Simulation summary

At the r2SCAN level, orthorhombic ScPtCu2 [Pmmn, no. 59] shows a states at the Fermi level per eV per atom of its element (Sc 3d) of 0.56, a states at the Fermi level per eV per atom of its element (Pt 5d) of 0.19 and a states at the Fermi level per eV per atom of its element (Cu 3d) of 0.098.
At the r2SCAN level, tetragonal MnRhPdAl [I-4m2, no. 119] shows a states at the Fermi level per eV per atom of its element (Mn 3d) of 0.092, a states at the Fermi level per eV per atom of its element (Rh 4d) of 0.16, a states at the Fermi level per eV per atom of its element (Pd 4d) of 0.081 and a states at the Fermi level per eV per atom of its element (Al 3p) of 0.19.
According to r2SCAN, Th6TcPb2 [P-62m] has a states at the Fermi level per eV per atom of its element (Th 6d) of 0.80, a states at the Fermi level per eV per atom of its element (Th 5f) of 0.26, a states at the Fermi level per eV per atom of its element (Tc 4d) of 0.40, a states at the Fermi level per eV per atom of its element (Pb 6s) of 0.022 and a states at the Fermi level per eV per atom of its element (Pb 6p) of 0.43.
At the r2SCAN level, La6IrPt5 [C2/m] shows a states at the Fermi level per eV per atom of its element (La 5d) of 0.54, a states at the Fermi level per eV per atom of its element (La 4f) of 0.067, a states at the Fermi level per eV per atom of its element (Ir 5d) of 0.097 and a states at the Fermi level per eV per atom of its element (Pt 5d) of 0.054.
At the r2SCAN level, trigonal Ti10Ga6C [P-31m, no. 162] shows a states at the Fermi level per eV per atom of its element (Ti 3d) of 1.05, a states at the Fermi level per eV per atom of its element (Ga 4s) of 0.008, a states at the Fermi level per eV per atom of its element (Ga 4p) of 0.15 and a states at the Fermi level per eV per atom of its element (C 2p) of 0.090.
At the r2SCAN level, tetragonal Y2IrAuC [P4/mmm, no. 123] shows a states at the Fermi level per eV per atom of its element (Y 4d) of 0.35, a states at the Fermi level per eV per atom of its element (Ir 5d) of 0.24, a states at the Fermi level per eV per atom of its element (Au 5d) of 0.049 and a states at the Fermi level per eV per atom of its element (C 2p) of 0.084.
At the r2SCAN level, orthorhombic La7Pt2Te2 [Imm2, no. 44] shows a states at the Fermi level per eV per atom of its element (La 5d) of 0.97, a states at the Fermi level per eV per atom of its element (La 4f) of 0.11, a states at the Fermi level per eV per atom of its element (Pt 5d) of 0.14, a states at the Fermi level per eV per atom of its element (Te 5s) of 0.022 and a states at the Fermi level per eV per atom of its element (Te 5p) of 0.10.
According to r2SCAN, tetragonal HfZrMnRh [P4mm, no. 99] has a states at the Fermi level per eV per atom of its element (Hf 5d) of 0.16, a states at the Fermi level per eV per atom of its element (Zr 4d) of 0.18, a states at the Fermi level per eV per atom of its element (Mn 3d) of 0.16 and a states at the Fermi level per eV per atom of its element (Rh 4d) of 0.19.
According to r2SCAN, LaCoCuGa2 [P4/nmm] has a states at the Fermi level per eV per atom of its element (La 5d) of 0.58, a states at the Fermi level per eV per atom of its element (La 4f) of 0.063, a states at the Fermi level per eV per atom of its element (Co 3d) of 0.79, a states at the Fermi level per eV per atom of its element (Cu 3d) of 0.10, a states at the Fermi level per eV per atom of its element (Ga 4s) of 0.029 and a states at the Fermi level per eV per atom of its element (Ga 4p) of 0.31.
According to r2SCAN, orthorhombic SrNiAl4 [Cmcm, no. 63] has a states at the Fermi level per eV per atom of its element (Sr 4d) of 0.35, a states at the Fermi level per eV per atom of its element (Ni 3d) of 0.25 and a states at the Fermi level per eV per atom of its element (Al 3p) of 0.25.
According to r2SCAN, BiHfSnO6 [P42nm] has a states at the Fermi level per eV per atom of its element (Bi 6s) of 0.46, a states at the Fermi level per eV per atom of its element (Bi 6p) of 0.012, a states at the Fermi level per eV per atom of its element (Hf 5d) of 0.11, a states at the Fermi level per eV per atom of its element (Sn 5s) of 0.010, a states at the Fermi level per eV per atom of its element (Sn 5p) of 0.015 and a states at the Fermi level per eV per atom of its element (O 2p) of 0.19.
According to r2SCAN, trigonal Ti4CSb2P [P-3m1, no. 164] has a states at the Fermi level per eV per atom of its element (Ti 3d) of 0.99, a states at the Fermi level per eV per atom of its element (C 2p) of 0.11, a states at the Fermi level per eV per atom of its element (Sb 5s) of 0.019, a states at the Fermi level per eV per atom of its element (Sb 5p) of 0.49 and a states at the Fermi level per eV per atom of its element (P 3p) of 0.13.
At the r2SCAN level, tetragonal NaAlSi [P4/nmm, no. 129] shows a states at the Fermi level per eV per atom of its element (Al 3p) of 0.021 and a states at the Fermi level per eV per atom of its element (Si 3p) of 0.28.
At the r2SCAN level, orthorhombic Sc6RuIr5 [Cmmm, no. 65] shows a states at the Fermi level per eV per atom of its element (Sc 3d) of 0.14, a states at the Fermi level per eV per atom of its element (Ru 4d) of 0.17 and a states at the Fermi level per eV per atom of its element (Ir 5d) of 0.13.
At the r2SCAN level, rhombohedral Sc3HfRh4 [R-3m, no. 166] shows a states at the Fermi level per eV per atom of its element (Sc 3d) of 0.40, a states at the Fermi level per eV per atom of its element (Hf 5d) of 0.52 and a states at the Fermi level per eV per atom of its element (Rh 4d) of 0.54.
According to r2SCAN, α-Sn [Fd-3m] has a states at the Fermi level per eV per atom of its element (Sn 5s) of 0.001 and a states at the Fermi level per eV per atom of its element (Sn 5p) of 0.014.
At the r2SCAN level, tetragonal Ti8Bi9 [P4/nmm, no. 129] shows a states at the Fermi level per eV per atom of its element (Ti 3d) of 0.90, a states at the Fermi level per eV per atom of its element (Bi 6s) of 0.013 and a states at the Fermi level per eV per atom of its element (Bi 6p) of 0.17.
According to r2SCAN, tetragonal Y2Co2B2CN [P4mm, no. 99] has a states at the Fermi level per eV per atom of its element (Y 4d) of 0.18, a states at the Fermi level per eV per atom of its element (Co 3d) of 1.10, a states at the Fermi level per eV per atom of its element (B 2p) of 0.14, a states at the Fermi level per eV per atom of its element (C 2p) of 0.29 and a states at the Fermi level per eV per atom of its element (N 2p) of 0.075.
According to r2SCAN, monoclinic Zr2Pt2Zn3 [C2/m, no. 12] has a states at the Fermi level per eV per atom of its element (Zr 4d) of 0.89, a states at the Fermi level per eV per atom of its element (Pt 5d) of 0.17 and a states at the Fermi level per eV per atom of its element (Zn 3d) of 0.011.
According to r2SCAN, tetragonal Ta5Cu4Ge4 [I4/m, no. 87] has a states at the Fermi level per eV per atom of its element (Ta 5d) of 0.48, a states at the Fermi level per eV per atom of its element (Cu 3d) of 0.076, a states at the Fermi level per eV per atom of its element (Ge 4s) of 0.010 and a states at the Fermi level per eV per atom of its element (Ge 4p) of 0.091.
According to r2SCAN, Y2Zn2Al3 [Cmcm] has a states at the Fermi level per eV per atom of its element (Y 4d) of 0.67, a states at the Fermi level per eV per atom of its element (Zn 3d) of 0.008 and a states at the Fermi level per eV per atom of its element (Al 3p) of 0.22.
At the r2SCAN level, rhombohedral Ca2Zn12Ga5 [R-3m, no. 166] shows a states at the Fermi level per eV per atom of its element (Ca 3d) of 0.27, a states at the Fermi level per eV per atom of its element (Zn 3d) of 0.007, a states at the Fermi level per eV per atom of its element (Ga 4s) of 0.069 and a states at the Fermi level per eV per atom of its element (Ga 4p) of 0.19.
According to r2SCAN, V3Zn3C [Fd-3m] has a states at the Fermi level per eV per atom of its element (V 3d) of 0.62, a states at the Fermi level per eV per atom of its element (Zn 3d) of 0.008 and a states at the Fermi level per eV per atom of its element (C 2p) of 0.039.
According to r2SCAN, tetragonal AgAu7Zn2 [I4/mmm, no. 139] has a states at the Fermi level per eV per atom of its element (Ag 4d) of 0.041, a states at the Fermi level per eV per atom of its element (Au 5d) of 0.063 and a states at the Fermi level per eV per atom of its element (Zn 3d) of 0.006.
According to r2SCAN, orthorhombic SrNiIn3 [Pnma, no. 62] has a states at the Fermi level per eV per atom of its element (Sr 4d) of 0.37, a states at the Fermi level per eV per atom of its element (Ni 3d) of 0.43, a states at the Fermi level per eV per atom of its element (In 5s) of 0.043 and a states at the Fermi level per eV per atom of its element (In 5p) of 0.30.
According to r2SCAN+rVV10, orthorhombic La2GaSb [Cmcm, no. 63] has a states at the Fermi level per eV per atom of its element (La 5d) of 0.56, a states at the Fermi level per eV per atom of its element (La 4f) of 0.048, a states at the Fermi level per eV per atom of its element (Ga 4s) of 0.005, a states at the Fermi level per eV per atom of its element (Ga 4p) of 0.44, a states at the Fermi level per eV per atom of its element (Sb 5s) of 0.002 and a states at the Fermi level per eV per atom of its element (Sb 5p) of 0.085.
According to r2SCAN, orthorhombic Sr2Pt2ZnAl [Ibam, no. 72] has a states at the Fermi level per eV per atom of its element (Sr 4d) of 0.40, a states at the Fermi level per eV per atom of its element (Pt 5d) of 0.20, a states at the Fermi level per eV per atom of its element (Zn 3d) of 0.007 and a states at the Fermi level per eV per atom of its element (Al 3p) of 0.63.
According to r2SCAN, orthorhombic CeTiAsO2 [Cmcm, no. 63] has a states at the Fermi level per eV per atom of its element (Ce 5d) of 0.020, a states at the Fermi level per eV per atom of its element (Ce 4f) of 2.78, a states at the Fermi level per eV per atom of its element (Ti 3d) of 0.32, a states at the Fermi level per eV per atom of its element (As 4s) of 0.009, a states at the Fermi level per eV per atom of its element (As 4p) of 0.12 and a states at the Fermi level per eV per atom of its element (O 2p) of 0.028.
At the r2SCAN level, monoclinic MgRh2Zn8 [C2/m, no. 12] shows a states at the Fermi level per eV per atom of its element (Rh 4d) of 0.40 and a states at the Fermi level per eV per atom of its element (Zn 3d) of 0.007.
At the r2SCAN level, monoclinic HfZrTiNi2Pd2As4 [Pm, no. 6] shows a states at the Fermi level per eV per atom of its element (Hf 5d) of 0.20, a states at the Fermi level per eV per atom of its element (Zr 4d) of 0.24, a states at the Fermi level per eV per atom of its element (Ti 3d) of 0.43, a states at the Fermi level per eV per atom of its element (Ni 3d) of 0.18, a states at the Fermi level per eV per atom of its element (Pd 4d) of 0.077 and a states at the Fermi level per eV per atom of its element (As 4s) of 0.005.
According to r2SCAN, tetragonal Sr2Ir3ZnGa4 [P-4m2, no. 115] has a states at the Fermi level per eV per atom of its element (Sr 4d) of 0.33, a states at the Fermi level per eV per atom of its element (Ir 5d) of 0.53, a states at the Fermi level per eV per atom of its element (Zn 3d) of 0.014, a states at the Fermi level per eV per atom of its element (Ga 4s) of 0.072 and a states at the Fermi level per eV per atom of its element (Ga 4p) of 0.38.
At the r2SCAN level, Mg14AlSn [Amm2] shows a states at the Fermi level per eV per atom of its element (Al 3p) of 0.38, a states at the Fermi level per eV per atom of its element (Sn 5s) of 0.045 and a states at the Fermi level per eV per atom of its element (Sn 5p) of 0.52.